CuAlSSe [P1], P1-type order, 58% pairs of dissimilar atoms by AM05 (remark: doubtful: it includes the strain energy of another functional's geometry) -> ΔE relative to the I212121 configuration -0.320 meV/atom